First-principles data

Calculations on a Cd dopant on a Pd site (Cd_Pd) (site 1 of 3) in Sr2Pd4ZnP3 [P-4m2] (sublattice concentration 1/16) with vdW-DF3-opt1 yield a substitutional energy of 0.88 eV.
With rev-vdW-DF2, we obtain for a Sn dopant on an Al site (Sn_Al) (site 2 of 5) in Ti2NbAl9 [C2/m] (sublattice concentration 1/27) (remark: doubtful: it includes the strain energy of another functional's geometry) a substitutional energy of 0.76 eV.
Calculations on V substituting for Hf in HfTi3Al2 [P-3m1] (1 in 6) with N12 (remark: doubtful: it includes the strain energy of another functional's geometry) yield a substitutional energy of 0.61 eV.
Calculations on a Cl dopant on a P site (Cl_P) (next to 3 Ta and 3 W) in TaW2MoP4 [P-6m2] (sublattice concentration 1/16) with r2SCAN+SOC (remark: doubtful: it includes the strain energy of another functional's geometry) yield a substitutional energy of 3.12 eV.
Calculations on an As dopant on a Ge site (As_Ge) in HfRh6Ge3P [P-6m2] (sublattice concentration 1/9) with optB88-vdW (remark: doubtful: it includes the strain energy of another functional's geometry) yield a substitutional energy of 0.22 eV.
With optPBE-vdW, we obtain for an O dopant on a N site (O_N) in SrCa2ZnN [Pmmm] (sublattice concentration 1/6) (remark: doubtful: it includes the strain energy of another functional's geometry) a substitutional energy of -4.00 eV.
Calculations on a Te dopant on a S site (Te_S) (site 3 of 8) in Cd5Hg3S8 [P3m1] (sublattice concentration 1/24) with vdW-DF2 yield a substitutional energy of 0.51 eV.
Calculations on an Au dopant on a Zn site (Au_Zn) in CsMg2Zn2As3 [Pmmm] (sublattice concentration 1/8) with r²SCAN yield a substitutional energy of 0.79 eV.
With GGA-PBEsol, we obtain for Pt substituting for Co in Fe3CoP4 [Pm] (1 in 4) a substitutional energy of 0.96 eV.
With r²SCAN, we obtain for a Ru dopant on a Co site (Ru_Co) in CoAuSn2 [P-3m1] (sublattice concentration 1/9) a substitutional energy of -0.06 eV.
Calculations on a Mn dopant on a Rh site (Mn_Rh) in KRhTe2 [R3m] (sublattice concentration 1/7) with MS0 (remark: doubtful: it includes the strain energy of another functional's geometry) yield a substitutional energy of 0.62 eV.
With r2SCAN+D3(BJ), we obtain for S substituting for O (1-fold site) in Bi2TiO5 [Cmc21] (1 in 20) (remark: doubtful: it includes the strain energy of another functional's geometry) a substitutional energy of 2.64 eV.
With MS-PBEl, we obtain for Hf substituting for W in tetragonal WO3 [P4/ncc] (1 in 8) (remark: doubtful: it includes the strain energy of another functional's geometry) a substitutional energy of -0.09 eV.
With r²SCAN, we obtain for an Ir dopant on a Co site (Ir_Co) (next to 4 Ge, 2 Pd and 6 Ti) in Ti2CoPdGe2 [Amm2] (sublattice concentration 1/6) a substitutional energy of -0.63 eV.
With r2SCAN+SOC, we obtain for a Ga dopant on an In site (Ga_In) (12-fold site) in Sc3Rh2In4 [P-6] (sublattice concentration 1/12) (remark: doubtful: it includes the strain energy of another functional's geometry) a substitutional energy of -0.23 eV.
With GGA-PBEsol, we obtain for a Cd dopant on an Ag site (Cd_Ag) in CoNiAgCu [Pmm2] (sublattice concentration 1/8) a substitutional energy of -0.26 eV.
With MACE-MPA-0 (machine-learned potential), we obtain for a Pd dopant on an Ir site (Pd_Ir) (next to 4 In and 8 Ir) in Ir6InAl [P4/mmm] (sublattice concentration 1/24) a substitutional energy of -0.73 eV.
With N12, we obtain for an I dopant on a Te site (I_Te) (site 1 of 3) in Hg2SeTe [P3m1] (sublattice concentration 1/9) a substitutional energy of 0.03 eV.
With GGA-PBEsol, we obtain for Au substituting for Pt in LaIrPtGa2 [Cmme] (1 in 6) a substitutional energy of 0.76 eV.
Calculations on a Ga dopant on a Cd site (Ga_Cd) in KNaCdSnS4 [I-4] (sublattice concentration 1/4) with r2SCAN+D3(BJ)-ATM yield a substitutional energy of 1.32 eV.
With LDA, we obtain for a Ge dopant on a Ga site (Ge_Ga) in V3GaC2 [P63/mmc] (sublattice concentration 1/8) (remark: doubtful: it includes the strain energy of another functional's geometry) a substitutional energy of 0.20 eV.
Calculations on a K dopant on a vanadium site (K_V) (9-fold site) in β-V2O5 [P21/m] (sublattice concentration 1/8) with HSE06+D3(BJ) (remark: doubtful: it includes the strain energy of another functional's geometry) yield a substitutional energy of 7.91 eV.
With PET-OMat-S (machine-learned potential), we obtain for a Si dopant on a Ga site (Si_Ga) in CoGaSn [F-43m] (sublattice concentration 1/8) a substitutional energy of -0.02 eV.
Calculations on a Fe dopant on a Co site (Fe_Co) in CoV [Pm-3m] (sublattice concentration 1/16) with PET-OMat-S (machine-learned potential) yield a substitutional energy of -0.03 eV.